DFT results

r²SCAN run on trigonal Mg₃Pd₄In₂ (P-3m1) finished: cell volume per atom = 17.0 Å^3/atom
r²SCAN run on Ca2Pt2Sn (C2/c) finished: cell volume per atom = 22.6 Å^3/atom
r²SCAN run on Na3ScF7 (Cm) finished: cell volume per atom = 12.8 Å^3/atom
r2SCAN+rVV10 run on trigonal Mg₅O(OH)₈ (P-3m1) finished: cell volume per atom = 8.0 Å^3/atom
r²SCAN run on tetragonal LuCr₄Al₈ (I4/mmm) finished: cell volume per atom = 16.0 Å^3/atom
r²SCAN run on Mg3VIr4 (P4/mmm) finished: cell volume per atom = 14.4 Å^3/atom
r²SCAN run on Sr4RhAu (P4/mmm) finished: cell volume per atom = 34.3 Å^3/atom
r2SCAN+rVV10 run on monoclinic Co(BC₄N₄)₂·2H₂O (C2) finished: cell volume per atom = 13.3 Å^3/atom
r²SCAN run on cubic Ru₂WAl (Fm-3m) finished: cell volume per atom = 14.1 Å^3/atom
r²SCAN run on orthorhombic Sc₃RuGa₂AlGe₂ (Amm2) finished: cell volume per atom = 17.4 Å^3/atom
r²SCAN run on SrGa2Al4 (Cmmm) finished: cell volume per atom = 19.7 Å^3/atom
r²SCAN run on hexagonal ordered Mg₂PtIn₀.₅Ga₀.₅ (P-6m2) finished: cell volume per atom = 18.7 Å^3/atom
r²SCAN run on tetragonal CeCu₂Ge₂ (I4/mmm) finished: cell volume per atom = 17.6 Å^3/atom
r2SCAN+U run on orthorhombic Cu₂RhF₆ (Pnnm) finished: cell volume per atom = 12.8 Å^3/atom
r²SCAN run on Rb3CaAs2O6 (P-3m1) finished: cell volume per atom = 19.2 Å^3/atom
r²SCAN run on tetragonal Ni₉Cu₂Zn (P4/mmm) finished: cell volume per atom = 10.8 Å^3/atom
r²SCAN run on monoclinic NaAg₅Cl₆ (C2/m) finished: cell volume per atom = 21.4 Å^3/atom
r2SCAN+rVV10 run on monoclinic SrGa₂Bi₂ (P2/m) finished: cell volume per atom = 31.0 Å^3/atom
r²SCAN run on Ni4Cu3Zn2 (C2/m) finished: cell volume per atom = 11.2 Å^3/atom
r²SCAN run on monoclinic Pd₈TeSe₂ (C2/m) finished: cell volume per atom = 16.5 Å^3/atom
r²SCAN run on tetragonal Ti₂Mn₂CoRhGe₂ (P-4m2) finished: cell volume per atom = 12.6 Å^3/atom
r²SCAN run on Sr2IrSi2 (C2/m) finished: cell volume per atom = 23.9 Å^3/atom
r²SCAN run on YAg2ScSe4 (P2/m) finished: cell volume per atom = 23.1 Å^3/atom
r²SCAN run on hexagonal PuZrB₄ (P6/mmm) finished: cell volume per atom = 11.1 Å^3/atom